Computed values

1. monoclinic Ga2O3, (001) surface plane, 11.3 Å slab: HSE06@PBE calculated smallest direct gap 2.868 eV; vs measured: bulk Ga2O3 (β, C2/m): smallest direct gap 4.9 eV (ARPES)